Computed values

We ran r²SCAN+rVV10 on CsTlPbBi2 in I-4m2 and found that its DOS at the Fermi level is 0.29 per eV per atom.
We ran r²SCAN+rVV10 on AuGeTe4 in C2/m, #12 and found that its R at λ = 450 nm is 72 %, its R at λ = 550 nm is 79 %, its R at λ = 633 nm is 83 % and its R at λ = 650 nm is 83 %.
We ran r2SCAN on K2Zn3O4 in C2/c, #15 and found that its average Bader charge of K is 0.83 e, its average Bader charge of Zn is 1.22 e and its average Bader charge of O is -1.33 e.
When lead(II) sulfide in P63/m, #176 is calculated with r²SCAN+rVV10, the average Bader charge of Pb is 1.00 e and the average Bader charge of S is -1.00 e.
When PuGe3 in Pm-3m, #221 is calculated with r2SCAN, the imaginary part of the interband dielectric function at 0.5 eV is 68, the imaginary part of the interband dielectric function at 0.75 eV is 57, the imaginary part of the interband dielectric function at 1 eV is 68, the imaginary part of the interband dielectric function at 1.25 eV is 60, the imaginary part of the interband dielectric function at 1.5 eV is 52 and the imaginary part of the interband dielectric function at 2 eV is 39.
When Pd3Pt3B2 in Cmcm, #63 is calculated with r2SCAN, the bulk resistivity times mean free path along the axis where the product is largest is 15.4 ×10⁻¹⁶ Ω m².
When Tl2SrCuCl5 in Cmc21 is calculated with r²SCAN+rVV10, the computed minimum direct band gap is 2.45 eV and the computed E_g (with SOC) is 2.17 eV.
When Hf2Au2Zn15 in R-3m, #166 is calculated with r2SCAN, the smallest zinc–zinc separation d_min is 2.44 angstrom, the nearest-neighbour bond length d(Au–Zn) is 2.62 angstrom and the nearest-neighbour bond length d(Hf–Au) is 2.94 angstrom.
We ran r2SCAN on Sc2CoNi in Amm2, #38 and found that its net magnetic moment μ is 0.00 μ_B/atom.
We ran r2SCAN on La3Al2O7 in I4/mmm, #139 and found that its average Bader charge of La is 1.94 e, its average Bader charge of Al is 2.59 e and its average Bader charge of O is -1.57 e.
When sodium aluminium diphosphate in P21/c, #14 is calculated with r²SCAN shifted to the HSE06 gap, the principal refractive index at 589 nm (axis close to the bc-plane normal) is 1.59, the b-axis refractive index at 589 nm is 1.60 and the index of refraction at 589 nm for light polarized 10° from the c-axis is 1.60.
We ran r2SCAN on Ir3In7 in Im-3m, #229 and found that its wavelength at the reflectance minimum is 670 nm and its reflectivity at the dip wavelength is 37 %.